Relaxed structures from a DFT study of the reaction C12H28NSi* + H2 → SiMe2(nOct)(NMe2) + H* at a full inhibitor layer of (dimethylamino)dimethyl(octyl)silane (bound by SiMe2(nOct)(NMe2) → SiC12H28N* + ½ H2; 1.3 per nm²) on bare Cu(111)

They can include metastable forms and reference structures, such as a clean host or a free molecule. Learned potentials proposed many of the starting structures, and made any amorphous part.

A slab (C24Cu108H56N2Si2), relaxed in r2SCAN+rVV10 with the first 54 atoms held:
192
Lattice="13.0813 0 0 -6.5407 11.3288 0 0 0 30" pbc="T T F"
Cu 2.907 0 6
Cu 7.267 0 6
Cu 11.628 0 6
Cu 0.727 1.259 6
Cu 5.087 1.259 6
Cu 9.448 1.259 6
Cu -1.454 2.518 6
Cu 2.907 2.518 6
Cu 7.267 2.518 6
Cu 0.727 3.776 6
Cu 5.087 3.776 6
Cu 9.448 3.776 6
Cu -1.454 5.035 6
Cu 2.907 5.035 6
Cu 7.267 5.035 6
Cu -3.634 6.294 6
Cu 0.727 6.294 6
Cu 5.087 6.294 6
Cu -1.454 7.553 6
Cu 2.907 7.553 6
Cu 7.267 7.553 6
Cu -3.634 8.811 6
Cu 0.727 8.811 6
Cu 5.087 8.811 6
Cu -5.814 10.07 6
Cu -1.453 10.07 6
Cu 2.907 10.07 6
Cu 1.454 0 8.056
Cu 5.814 0 8.056
Cu 10.174 0 8.056
Cu -0.727 1.259 8.056
Cu 3.634 1.259 8.056
Cu 7.994 1.259 8.056
Cu 1.454 2.518 8.056
Cu 5.814 2.518 8.056
Cu 10.174 2.518 8.056
Cu -0.727 3.776 8.056
Cu 3.634 3.776 8.056
Cu 7.994 3.776 8.056
Cu -2.907 5.035 8.056
Cu 1.454 5.035 8.056
Cu 5.814 5.035 8.056
Cu -0.727 6.294 8.056
Cu 3.634 6.294 8.056
Cu 7.994 6.294 8.056
Cu -2.907 7.553 8.056
Cu 1.454 7.553 8.056
Cu 5.814 7.553 8.056
Cu -5.087 8.811 8.056
Cu -0.727 8.811 8.056
Cu 3.634 8.811 8.056
Cu -2.907 10.07 8.056
Cu 1.454 10.07 8.056
Cu 5.814 10.07 8.056
Cu 6.548 1.216 10.118
Cu 10.896 1.246 10.091
Cu 2.173 1.25 10.077
Cu -0.008 2.498 10.085
Cu 4.365 2.524 10.102
Cu 8.718 2.507 10.08
Cu 2.18 3.788 10.134
Cu 6.526 3.771 10.089
Cu 10.893 3.762 10.092
Cu -0.018 5.019 10.079
Cu 4.329 5.027 10.147
Cu 8.697 5.022 10.111
Cu -2.19 6.28 10.082
Cu 2.178 6.261 10.118
Cu 6.524 6.279 10.1
Cu 4.375 7.515 10.113
Cu 8.719 7.536 10.085
Cu 0.003 7.559 10.098
Cu -2.177 8.822 10.134
Cu 2.175 8.804 10.077
Cu 6.538 8.8 10.082
Cu -4.37 10.059 10.087
Cu -0.029 10.063 10.141
Cu 4.334 10.059 10.105
Cu -2.181 11.299 10.126
Cu 2.166 11.316 10.097
Cu 6.534 11.313 10.09
Cu 0.705 1.247 12.127
Cu 5.083 1.258 12.1
Cu 9.465 1.273 12.111
Cu 2.894 2.482 12.096
Cu 7.285 2.479 12.083
Cu 11.612 2.504 12.142
Cu 0.67 3.745 12.103
Cu 9.44 3.768 12.133
Cu -1.479 5.014 12.135
Cu 0.677 6.273 12.092
Cu 9.44 6.284 12.13
Cu -1.475 7.521 12.1
Cu 2.924 7.518 12.066
Cu 7.271 7.564 12.109
Cu -3.673 8.793 12.113
Cu 0.73 8.768 12.128
Cu 5.091 8.8 12.096
Cu 7.254 10.063 12.136
Cu -3.68 11.323 12.109
Cu 5.085 11.319 12.126
Cu 5.09 3.755 12.156
Cu 7.281 5.028 12.151
Cu 5.101 6.25 12.235
Cu 2.92 10.069 12.153
Cu 0.748 11.277 12.227
Cu 2.823 5.018 12.345
Cu -1.512 10.076 12.339
C 1.361 10.027 13.866
C 5.576 5.188 13.957
H 1.245 8.928 14.031
H 5.568 4.09 14.129
H 6.559 5.5 14.341
H 2.372 10.229 14.26
H 3.55 8.034 14.414
H 6.256 1.69 14.467
H 1.784 3.104 14.582
N 2.734 4.992 14.597
H -0.906 8.035 14.649
H 6.025 8.127 14.568
H -2.647 8.322 14.601
N -1.476 10.083 14.595
H 8.772 1.396 14.692
H 3.55 3.034 14.655
H 7.803 3.642 14.653
H 0.636 5.176 14.729
H -3.533 10.521 14.747
H 4.064 0.608 14.803
H 1.516 6.709 14.794
H -5.839 10.182 14.818
H 4.765 10.265 14.816
H -0.331 1.091 14.962
H 10.228 3.488 15.015
C 2.672 3.579 15.015
H 9.276 5.775 15.023
C -1.703 8.688 15.02
C 1.534 5.667 15.119
Si 4.267 5.764 15.14
Si 0.146 10.67 15.113
C -2.58 10.901 15.13
C 6.709 1.196 15.34
C 4.058 7.618 15.297
C 8.137 1.724 15.53
C 5.411 8.317 15.463
C 8.183 3.242 15.604
C 5.318 9.826 15.662
C 6.698 10.467 15.731
C 0.162 0.658 15.846
H 1.203 1.006 15.807
C 9.577 3.802 15.843
C 9.616 5.324 15.967
H 2.617 3.485 16.107
H -2.422 5.646 16.093
H -1.754 8.606 16.112
H 6.094 1.468 16.208
H 1.495 5.631 16.219
H 3.413 7.833 16.16
H -2.614 10.866 16.23
H 5.966 7.88 16.303
H 8.582 1.297 16.438
H -0.678 3.23 16.432
H 7.491 3.58 16.384
H -4.394 7.901 16.451
H 4.737 10.042 16.567
H 7.258 10.034 16.571
H 0.658 8.824 16.732
H 9.993 3.354 16.753
C 0.542 9.909 16.786
H 4.933 4.081 16.88
C 4.633 5.131 16.873
H 7.72 5.654 16.94
H 11.51 0.998 17.091
C -0.493 1.2 17.112
C 8.78 5.862 17.125
H 1.487 10.319 17.153
C -0.275 2.696 17.3
H 0.802 2.899 17.308
H 5.452 5.707 17.312
C -4.137 7.355 17.367
H 3.77 5.242 17.536
H -0.223 10.13 17.536
H -3.081 7.571 17.566
H -0.098 0.664 17.986
H 9.04 5.316 18.042
H 7.035 7.685 18.349
C 8.099 7.862 18.528
H 11.115 3.017 18.625
C -0.896 3.233 18.583
H -0.774 4.315 18.669
H -4.849 8.934 18.689
H -0.436 2.773 19.461
H 8.364 7.349 19.456

A slab (C24Cu108H58N2Si2), relaxed in r2SCAN+rVV10 with the first 54 atoms held:
194
Lattice="13.0813 0 0 -6.5407 11.3288 0 0 0 30" pbc="T T F"
Cu 2.907 0 6
Cu 7.267 0 6
Cu 11.628 0 6
Cu 0.727 1.259 6
Cu 5.087 1.259 6
Cu 9.448 1.259 6
Cu -1.454 2.518 6
Cu 2.907 2.518 6
Cu 7.267 2.518 6
Cu 0.727 3.776 6
Cu 5.087 3.776 6
Cu 9.448 3.776 6
Cu -1.454 5.035 6
Cu 2.907 5.035 6
Cu 7.267 5.035 6
Cu -3.634 6.294 6
Cu 0.727 6.294 6
Cu 5.087 6.294 6
Cu -1.454 7.553 6
Cu 2.907 7.553 6
Cu 7.267 7.553 6
Cu -3.634 8.811 6
Cu 0.727 8.811 6
Cu 5.087 8.811 6
Cu -5.814 10.07 6
Cu -1.453 10.07 6
Cu 2.907 10.07 6
Cu 1.454 0 8.056
Cu 5.814 0 8.056
Cu 10.174 0 8.056
Cu -0.727 1.259 8.056
Cu 3.634 1.259 8.056
Cu 7.994 1.259 8.056
Cu 1.454 2.518 8.056
Cu 5.814 2.518 8.056
Cu 10.174 2.518 8.056
Cu -0.727 3.776 8.056
Cu 3.634 3.776 8.056
Cu 7.994 3.776 8.056
Cu -2.907 5.035 8.056
Cu 1.454 5.035 8.056
Cu 5.814 5.035 8.056
Cu -0.727 6.294 8.056
Cu 3.634 6.294 8.056
Cu 7.994 6.294 8.056
Cu -2.907 7.553 8.056
Cu 1.454 7.553 8.056
Cu 5.814 7.553 8.056
Cu -5.087 8.811 8.056
Cu -0.727 8.811 8.056
Cu 3.634 8.811 8.056
Cu -2.907 10.07 8.056
Cu 1.454 10.07 8.056
Cu 5.814 10.07 8.056
Cu 6.549 1.215 10.115
Cu 10.898 1.245 10.091
Cu 2.171 1.253 10.075
Cu -0.007 2.5 10.086
Cu 4.363 2.525 10.099
Cu 8.72 2.506 10.08
Cu 2.18 3.791 10.134
Cu 6.53 3.769 10.088
Cu 10.894 3.763 10.095
Cu -0.019 5.018 10.081
Cu 4.331 5.026 10.145
Cu 8.695 5.022 10.115
Cu -2.189 6.281 10.083
Cu 2.176 6.261 10.117
Cu 6.528 6.277 10.1
Cu 4.378 7.514 10.112
Cu 8.721 7.537 10.084
Cu 0.001 7.557 10.099
Cu -2.175 8.823 10.135
Cu 2.173 8.802 10.078
Cu 6.538 8.801 10.083
Cu -4.372 10.058 10.086
Cu -0.029 10.062 10.136
Cu 4.333 10.058 10.107
Cu -2.184 11.301 10.117
Cu 2.167 11.312 10.099
Cu 6.533 11.314 10.091
Cu 2.853 0 12.099
Cu 0.702 1.25 12.131
Cu 5.085 1.262 12.087
Cu 9.468 1.263 12.11
Cu 2.891 2.49 12.095
Cu 7.291 2.466 12.083
Cu 11.614 2.502 12.139
Cu 0.676 3.748 12.109
Cu 5.09 3.745 12.149
Cu 9.437 3.766 12.13
Cu -1.479 5.017 12.139
Cu 0.674 6.269 12.094
Cu 9.441 6.285 12.128
Cu -1.48 7.529 12.111
Cu 2.929 7.517 12.061
Cu 7.275 7.567 12.106
Cu -3.666 8.798 12.114
Cu 0.719 8.763 12.126
Cu 5.091 8.795 12.1
Cu 7.253 10.065 12.136
Cu 5.085 11.313 12.131
Cu 7.279 5.024 12.167
Cu 5.113 6.248 12.231
Cu 2.918 10.057 12.16
Cu 0.751 11.269 12.226
Cu 2.837 5.029 12.344
Cu -1.512 10.1 12.323
C 5.667 5.076 13.905
C 1.329 9.956 13.859
H 1.11 8.871 14.021
H 5.561 3.98 14.085
H 2.357 10.063 14.249
H 6.673 5.296 14.302
H 6.645 1.801 14.543
H 3.835 8.058 14.461
H 9.031 1.059 14.555
H 1.653 3.329 14.625
N 2.813 5.097 14.598
H 6.31 8.05 14.584
H -2.953 8.812 14.639
N -1.494 10.334 14.6
H -3.443 11.135 14.637
H 4.388 1.012 14.7
H 10.894 2.5 14.741
H 3.396 3.061 14.718
H 0.75 5.534 14.7
H 8.621 3.482 14.844
H 1.807 6.95 14.772
H -1.292 8.228 14.762
H -5.589 10.214 14.755
H 8.756 6.68 14.915
H -2.298 4.972 15.026
H 5.068 10.213 14.96
C 4.088 0.024 15.053
C 2.585 3.713 15.055
Si 4.419 5.732 15.118
C 1.696 5.916 15.098
C -1.972 9.024 15.078
Si 0.189 10.704 15.119
C 4.334 7.593 15.324
H -0.092 1.068 15.406
C 7.043 1.207 15.377
C 8.556 1.427 15.479
C 5.715 8.23 15.494
C 9.008 2.867 15.672
C 10.53 2.935 15.684
H -0.868 4.248 15.724
H 8.685 6.669 15.661
C 5.667 9.732 15.749
C -1.955 4.324 15.846
C 7.057 10.357 15.756
H 1.561 0.896 15.959
C 0.544 0.512 16.109
H 2.51 3.658 16.149
H 4.001 0.04 16.151
H 1.64 5.892 16.197
H 3.71 7.814 16.201
H -2.07 9.004 16.173
H 8.975 0.816 16.29
H 6.541 1.554 16.29
H 6.265 7.747 16.311
H 10.908 2.285 16.485
H -5.377 9.806 16.453
H 8.584 3.276 16.597
H -1.325 6.811 16.57
H 0.42 8.771 16.699
H 5.148 9.92 16.696
H 4.965 3.942 16.784
C 4.803 5.021 16.816
C 0.473 9.86 16.775
C -2.259 4.983 17.186
H 9.775 5.305 17.216
H 5.72 5.476 17.2
H 1.468 10.114 17.151
H 0.024 2.94 17.25
C 0.119 0.812 17.543
H 4.008 5.225 17.54
C -1.354 6.177 17.463
H -0.254 10.178 17.528
H -0.33 5.815 17.609
H 12.125 0.636 17.661
C 0.439 2.236 17.98
H 1.526 2.379 17.955
H -2.144 4.249 17.994
H 0.616 0.108 18.225
H -2.786 7.42 18.511
C -1.788 7.001 18.666
H -1.103 7.829 18.859
H -1.175 2.445 19.41
C -0.089 2.565 19.369
H -1.829 6.385 19.568
H 0.143 3.592 19.659
H 0.342 1.9 20.121

A slab (C24Cu108H58N2Si2), relaxed in r2SCAN+rVV10 with the first 54 atoms held:
194
Lattice="13.0813 0 0 -6.5407 11.3288 0 0 0 30" pbc="T T F"
Cu 2.907 0 6
Cu 7.267 0 6
Cu 11.628 0 6
Cu 0.727 1.259 6
Cu 5.087 1.259 6
Cu 9.448 1.259 6
Cu -1.454 2.518 6
Cu 2.907 2.518 6
Cu 7.267 2.518 6
Cu 0.727 3.776 6
Cu 5.087 3.776 6
Cu 9.448 3.776 6
Cu -1.454 5.035 6
Cu 2.907 5.035 6
Cu 7.267 5.035 6
Cu -3.634 6.294 6
Cu 0.727 6.294 6
Cu 5.087 6.294 6
Cu -1.454 7.553 6
Cu 2.907 7.553 6
Cu 7.267 7.553 6
Cu -3.634 8.811 6
Cu 0.727 8.811 6
Cu 5.087 8.811 6
Cu -5.814 10.07 6
Cu -1.453 10.07 6
Cu 2.907 10.07 6
Cu 1.454 0 8.056
Cu 5.814 0 8.056
Cu 10.174 0 8.056
Cu -0.727 1.259 8.056
Cu 3.634 1.259 8.056
Cu 7.994 1.259 8.056
Cu 1.454 2.518 8.056
Cu 5.814 2.518 8.056
Cu 10.174 2.518 8.056
Cu -0.727 3.776 8.056
Cu 3.634 3.776 8.056
Cu 7.994 3.776 8.056
Cu -2.907 5.035 8.056
Cu 1.454 5.035 8.056
Cu 5.814 5.035 8.056
Cu -0.727 6.294 8.056
Cu 3.634 6.294 8.056
Cu 7.994 6.294 8.056
Cu -2.907 7.553 8.056
Cu 1.454 7.553 8.056
Cu 5.814 7.553 8.056
Cu -5.087 8.811 8.056
Cu -0.727 8.811 8.056
Cu 3.634 8.811 8.056
Cu -2.907 10.07 8.056
Cu 1.454 10.07 8.056
Cu 5.814 10.07 8.056
Cu 6.548 1.217 10.119
Cu 10.896 1.246 10.091
Cu 2.173 1.25 10.077
Cu -0.008 2.498 10.084
Cu 4.365 2.525 10.103
Cu 8.718 2.507 10.081
Cu 2.18 3.788 10.133
Cu 6.526 3.772 10.089
Cu 10.893 3.762 10.093
Cu -0.019 5.02 10.078
Cu 4.328 5.026 10.147
Cu 8.698 5.021 10.11
Cu -2.19 6.281 10.082
Cu 2.178 6.261 10.117
Cu 6.524 6.279 10.101
Cu 4.376 7.514 10.112
Cu 8.719 7.536 10.085
Cu 0.003 7.561 10.098
Cu -2.178 8.823 10.134
Cu 2.175 8.804 10.078
Cu 6.539 8.8 10.082
Cu -4.37 10.059 10.087
Cu -0.03 10.063 10.141
Cu 4.334 10.059 10.105
Cu -2.181 11.299 10.126
Cu 2.166 11.316 10.097
Cu 6.534 11.313 10.09
Cu 0.704 1.246 12.127
Cu 5.082 1.258 12.099
Cu 9.465 1.272 12.112
Cu 2.894 2.482 12.096
Cu 7.285 2.48 12.083
Cu 11.611 2.503 12.144
Cu 0.668 3.744 12.1
Cu 9.441 3.767 12.135
Cu -1.48 5.014 12.136
Cu 0.675 6.276 12.09
Cu 9.44 6.284 12.131
Cu -1.476 7.523 12.1
Cu 2.923 7.519 12.064
Cu 7.271 7.563 12.11
Cu -3.673 8.793 12.114
Cu 0.73 8.77 12.13
Cu 5.091 8.798 12.095
Cu 7.254 10.062 12.135
Cu -3.681 11.323 12.109
Cu 5.086 11.319 12.127
Cu 5.089 3.756 12.158
Cu 7.283 5.028 12.15
Cu 5.101 6.249 12.235
Cu 2.921 10.068 12.152
Cu 0.749 11.278 12.228
Cu 2.82 5.018 12.341
Cu -1.512 10.078 12.34
C 1.355 10.036 13.872
C 5.555 5.183 13.96
H 1.237 8.938 14.039
H 5.548 4.084 14.131
H 6.537 5.494 14.347
H 2.367 10.237 14.266
H 6.267 1.705 14.445
H 3.537 8.028 14.392
H 1.769 3.098 14.544
N 2.709 4.993 14.584
H 6.019 8.103 14.58
H -2.64 8.325 14.603
N -1.48 10.092 14.599
H 8.779 1.411 14.721
H 3.529 3.038 14.688
H 7.826 3.659 14.659
H 0.611 5.187 14.703
H -0.899 8.048 14.654
H -3.538 10.528 14.745
H 4.056 0.615 14.823
H 1.496 6.716 14.767
H 4.799 10.256 14.75
H -0.172 1.067 14.908
H -5.799 10.135 14.905
C 2.635 3.581 15.009
H 9.291 5.775 15.038
C -1.7 8.696 15.023
H 10.246 3.485 15.11
C 1.509 5.676 15.096
Si 4.24 5.76 15.136
Si 0.14 10.687 15.114
C -2.587 10.903 15.136
C 6.702 1.215 15.33
C 4.036 7.616 15.283
C 8.128 1.741 15.546
C 5.388 8.311 15.459
C 8.176 3.259 15.622
C 5.3 9.823 15.631
C 6.682 10.447 15.774
C 0.161 0.639 15.865
C 9.562 3.817 15.904
H 1.202 0.963 15.99
C 9.601 5.341 16.001
H 2.538 3.499 16.098
H 3.382 7.839 16.137
H -1.753 8.614 16.115
H 6.073 1.495 16.184
H 1.465 5.645 16.196
H -2.441 5.662 16.153
H -2.628 10.854 16.236
H 5.925 7.886 16.318
H -0.187 3.232 16.447
H 7.46 3.598 16.38
H 8.554 1.314 16.463
H -4.396 7.946 16.461
H 4.672 10.06 16.499
H 11.33 1.179 16.689
H 0.663 8.858 16.75
H 7.175 10.023 16.659
H 9.94 3.387 16.84
C 0.528 9.941 16.797
H 4.892 4.075 16.876
C 4.591 5.125 16.872
H 7.675 5.718 16.899
C -0.699 1.213 16.991
C 8.732 5.9 17.124
H 1.46 10.369 17.174
H 5.404 5.7 17.322
C -0.316 2.645 17.365
C -4.156 7.389 17.375
H 3.719 5.23 17.526
H -0.252 10.152 17.535
H -3.098 7.582 17.583
H 1.779 2.184 17.751
H 12.468 0.579 17.884
H -1.137 3.119 17.912
H 8.943 5.349 18.051
H 4.473 1.366 18.176
C 0.944 2.709 18.22
H 7.016 7.759 18.343
H 1.262 3.739 18.399
C 8.082 7.904 18.533
H 4.597 1.917 18.659
H -4.839 8.97 18.709
H 0.772 2.24 19.191
H 8.325 7.374 19.457

A slab (C24Cu108H56N2Si2), relaxed in r2SCAN+rVV10 with the first 54 atoms held:
192
Lattice="13.0813 0 0 -6.5407 11.3288 0 0 0 30" pbc="T T F"
Cu 2.907 0 6
Cu 7.267 0 6
Cu 11.628 0 6
Cu 0.727 1.259 6
Cu 5.087 1.259 6
Cu 9.448 1.259 6
Cu -1.454 2.518 6
Cu 2.907 2.518 6
Cu 7.267 2.518 6
Cu 0.727 3.776 6
Cu 5.087 3.776 6
Cu 9.448 3.776 6
Cu -1.454 5.035 6
Cu 2.907 5.035 6
Cu 7.267 5.035 6
Cu -3.634 6.294 6
Cu 0.727 6.294 6
Cu 5.087 6.294 6
Cu -1.454 7.553 6
Cu 2.907 7.553 6
Cu 7.267 7.553 6
Cu -3.634 8.811 6
Cu 0.727 8.811 6
Cu 5.087 8.811 6
Cu -5.814 10.07 6
Cu -1.453 10.07 6
Cu 2.907 10.07 6
Cu 1.454 0 8.056
Cu 5.814 0 8.056
Cu 10.174 0 8.056
Cu -0.727 1.259 8.056
Cu 3.634 1.259 8.056
Cu 7.994 1.259 8.056
Cu 1.454 2.518 8.056
Cu 5.814 2.518 8.056
Cu 10.174 2.518 8.056
Cu -0.727 3.776 8.056
Cu 3.634 3.776 8.056
Cu 7.994 3.776 8.056
Cu -2.907 5.035 8.056
Cu 1.454 5.035 8.056
Cu 5.814 5.035 8.056
Cu -0.727 6.294 8.056
Cu 3.634 6.294 8.056
Cu 7.994 6.294 8.056
Cu -2.907 7.553 8.056
Cu 1.454 7.553 8.056
Cu 5.814 7.553 8.056
Cu -5.087 8.811 8.056
Cu -0.727 8.811 8.056
Cu 3.634 8.811 8.056
Cu -2.907 10.07 8.056
Cu 1.454 10.07 8.056
Cu 5.814 10.07 8.056
Cu 2.173 1.25 10.077
Cu 6.548 1.216 10.118
Cu 10.895 1.245 10.091
Cu -0.008 2.498 10.085
Cu 4.364 2.524 10.102
Cu 8.717 2.507 10.08
Cu 2.179 3.787 10.134
Cu 6.526 3.771 10.089
Cu 10.892 3.761 10.092
Cu -0.019 5.019 10.079
Cu 4.328 5.027 10.148
Cu 8.697 5.021 10.111
Cu -2.19 6.28 10.081
Cu 2.177 6.261 10.117
Cu 6.523 6.279 10.101
Cu 4.375 7.514 10.113
Cu 8.718 7.535 10.084
Cu 0.002 7.559 10.098
Cu -2.178 8.822 10.134
Cu 2.174 8.804 10.077
Cu 6.538 8.8 10.083
Cu -4.371 10.058 10.087
Cu -0.03 10.063 10.141
Cu 4.334 10.059 10.104
Cu -2.181 11.299 10.126
Cu 2.164 11.316 10.097
Cu 6.533 11.313 10.09
Cu 0.705 1.247 12.127
Cu 5.082 1.257 12.1
Cu 9.464 1.272 12.112
Cu 2.894 2.482 12.097
Cu 7.284 2.479 12.084
Cu 11.611 2.503 12.142
Cu 0.67 3.744 12.103
Cu 9.44 3.767 12.133
Cu -1.48 5.012 12.135
Cu 0.676 6.272 12.092
Cu 9.439 6.283 12.13
Cu -1.476 7.52 12.1
Cu 2.922 7.518 12.065
Cu 7.27 7.563 12.109
Cu -3.674 8.791 12.113
Cu 0.729 8.767 12.128
Cu 5.09 8.8 12.096
Cu 7.253 10.063 12.136
Cu -3.681 11.323 12.109
Cu 5.084 11.319 12.126
Cu 5.089 3.755 12.155
Cu 7.28 5.027 12.151
Cu 5.1 6.249 12.237
Cu 2.921 10.068 12.151
Cu 0.748 11.276 12.229
Cu 2.822 5.019 12.343
Cu -1.514 10.073 12.34
C 1.352 10.031 13.867
C 5.574 5.201 13.966
H 1.236 8.931 14.03
H 5.574 4.104 14.14
H 6.555 5.521 14.348
H 2.363 10.231 14.263
H 3.528 8.041 14.409
H 6.242 1.687 14.462
H 5.999 8.151 14.543
H 1.791 3.102 14.582
H 7.798 3.638 14.642
N 2.731 4.995 14.598
H -0.893 8.03 14.65
H -2.636 8.3 14.597
N -1.482 10.072 14.597
H 8.76 1.393 14.711
H 3.557 3.042 14.66
H 0.631 5.172 14.722
H 4.039 0.587 14.805
H 1.507 6.708 14.797
H -5.867 10.208 14.794
H 4.737 10.284 14.817
H -3.542 10.489 14.756
H -0.356 1.114 14.963
H 10.218 3.48 15.046
C 2.675 3.582 15.017
H 9.288 5.77 15.008
C -1.697 8.674 15.019
C 1.527 5.665 15.118
Si 4.258 5.776 15.141
Si 0.135 10.669 15.115
C -2.592 10.879 15.134
C 6.69 1.196 15.34
C 4.043 7.63 15.29
C 5.394 8.334 15.446
C 8.116 1.727 15.54
C 8.162 3.246 15.602
C 5.299 9.841 15.655
C 6.678 10.485 15.715
C 0.141 0.675 15.841
H 1.181 1.024 15.8
C 9.553 3.805 15.859
C 9.595 5.328 15.968
H 2.617 3.489 16.109
H -2.447 5.646 16.124
H -1.751 8.59 16.111
H 6.067 1.467 16.203
H 1.484 5.624 16.217
H 3.402 7.846 16.156
H -2.622 10.847 16.234
H 5.961 7.894 16.277
H -0.694 3.244 16.45
H 7.459 3.591 16.369
H -4.387 7.929 16.432
H 8.551 1.307 16.456
H 7.247 10.046 16.546
H 4.726 10.05 16.566
H 0.658 8.829 16.737
H 9.952 3.367 16.781
C 0.536 9.913 16.789
H 4.942 4.112 16.895
C 4.616 5.154 16.881
H 7.668 5.702 16.864
H 11.494 1.007 17.096
C -0.509 1.208 17.114
C 8.725 5.882 17.093
H 1.479 10.329 17.155
C -0.287 2.702 17.313
H 0.789 2.904 17.317
H 5.411 5.752 17.334
C -4.164 7.37 17.35
H 3.738 5.243 17.529
H -0.231 10.131 17.539
H -3.108 7.56 17.574
H -0.111 0.665 17.982
H 8.933 5.327 18.018
H 6.995 7.744 18.29
C 8.059 7.888 18.495
H 11.106 3.03 18.64
C -0.902 3.232 18.601
H -0.764 4.31 18.702
H -4.863 8.954 18.671
H 8.288 7.359 19.424
H -0.45 2.754 19.474

A slab (C12Cu108H29NSi), relaxed in r2SCAN+rVV10 with the first 54 atoms held:
151
Lattice="13.0813 0 0 -6.5407 11.3288 0 0 0 30" pbc="T T F"
Cu 2.907 0 6
Cu 7.267 0 6
Cu 11.628 0 6
Cu 0.727 1.259 6
Cu 5.087 1.259 6
Cu 9.448 1.259 6
Cu -1.454 2.518 6
Cu 2.907 2.518 6
Cu 7.267 2.518 6
Cu 0.727 3.776 6
Cu 5.087 3.776 6
Cu 9.448 3.776 6
Cu -1.454 5.035 6
Cu 2.907 5.035 6
Cu 7.267 5.035 6
Cu -3.634 6.294 6
Cu 0.727 6.294 6
Cu 5.087 6.294 6
Cu -1.454 7.553 6
Cu 2.907 7.553 6
Cu 7.267 7.553 6
Cu -3.634 8.811 6
Cu 0.727 8.811 6
Cu 5.087 8.811 6
Cu -5.814 10.07 6
Cu -1.453 10.07 6
Cu 2.907 10.07 6
Cu 1.454 0 8.056
Cu 5.814 0 8.056
Cu 10.174 0 8.056
Cu -0.727 1.259 8.056
Cu 3.634 1.259 8.056
Cu 7.994 1.259 8.056
Cu 1.454 2.518 8.056
Cu 5.814 2.518 8.056
Cu 10.174 2.518 8.056
Cu -0.727 3.776 8.056
Cu 3.634 3.776 8.056
Cu 7.994 3.776 8.056
Cu -2.907 5.035 8.056
Cu 1.454 5.035 8.056
Cu 5.814 5.035 8.056
Cu -0.727 6.294 8.056
Cu 3.634 6.294 8.056
Cu 7.994 6.294 8.056
Cu -2.907 7.553 8.056
Cu 1.454 7.553 8.056
Cu 5.814 7.553 8.056
Cu -5.087 8.811 8.056
Cu -0.727 8.811 8.056
Cu 3.634 8.811 8.056
Cu -2.907 10.07 8.056
Cu 1.454 10.07 8.056
Cu 5.814 10.07 8.056
Cu 6.546 1.216 10.13
Cu 10.894 1.25 10.095
Cu 2.172 1.253 10.086
Cu -0.009 2.51 10.1
Cu 4.352 2.499 10.089
Cu 8.713 2.506 10.084
Cu 2.171 3.769 10.099
Cu 6.525 3.759 10.086
Cu 10.894 3.763 10.095
Cu -0.008 5.024 10.091
Cu 4.351 5.02 10.094
Cu 8.712 5.027 10.104
Cu -2.196 6.281 10.092
Cu 2.177 6.28 10.091
Cu 6.539 6.287 10.108
Cu 4.357 7.543 10.088
Cu 8.713 7.535 10.054
Cu 0.01 7.557 10.107
Cu -2.184 8.814 10.142
Cu 2.177 8.807 10.098
Cu 6.539 8.796 10.101
Cu -4.371 10.053 10.094
Cu -0.027 10.057 10.147
Cu 4.337 10.064 10.116
Cu -2.177 11.29 10.138
Cu 2.163 11.316 10.101
Cu 6.532 11.323 10.087
Cu 2.859 0 12.106
Cu 0.709 1.258 12.136
Cu 5.068 1.256 12.112
Cu 9.455 1.283 12.112
Cu 2.89 2.503 12.13
Cu 7.269 2.502 12.103
Cu 11.621 2.508 12.147
Cu 0.716 3.766 12.139
Cu 5.07 3.761 12.128
Cu 9.443 3.771 12.135
Cu -1.465 5.01 12.131
Cu 2.902 5.012 12.146
Cu 7.246 4.994 12.122
Cu 0.733 6.262 12.128
Cu 5.079 6.27 12.131
Cu -1.432 7.5 12.09
Cu 2.923 7.508 12.112
Cu -3.699 8.784 12.119
Cu 5.072 8.794 12.126
Cu 7.227 10.083 12.121
Cu 5.079 11.327 12.135
Cu 9.431 6.281 12.157
Cu 7.243 7.535 12.169
Cu 0.745 8.78 12.153
Cu 2.918 10.073 12.168
Cu 0.734 11.29 12.231
Cu -1.529 10.034 12.347
H 8.715 7.56 13.088
C 1.263 10.228 13.936
H 1.271 9.129 14.111
H 5.511 1.587 14.325
H 2.232 10.552 14.349
H -2.368 7.915 14.542
H 6.407 3.914 14.553
H 7.611 6.143 14.565
H 6.283 8.213 14.639
N -1.569 9.877 14.558
H 3.596 0.158 14.721
H -0.608 7.979 14.679
H -3.673 9.875 14.731
H 7.973 2.074 14.795
C -1.535 8.463 14.993
H 3.869 8.025 15.133
C -2.819 10.465 15.081
Si -0.09 10.755 15.107
C 6.017 1.239 15.243
H 5.357 6.01 15.482
C 7.179 2.185 15.55
C 6.725 3.639 15.573
H 8.759 4.325 15.599
H 4.453 9.623 15.607
C 7.505 6.059 15.656
C 5.96 8.057 15.68
C 4.531 8.556 15.827
H 5.265 1.331 16.038
C 7.798 4.613 16.043
C 6.122 6.581 16.025
H 8.272 6.719 16.08
H -1.623 8.386 16.084
H 5.828 3.731 16.196
H -2.832 10.466 16.18
H 6.64 8.657 16.297
H 7.634 1.922 16.513
H 4.156 8.392 16.841
C 0.352 10.17 16.833
H 0.679 9.129 16.852
H 7.919 4.524 17.13
H 5.923 6.425 17.093
H 1.176 10.776 17.216
H -0.483 10.279 17.531
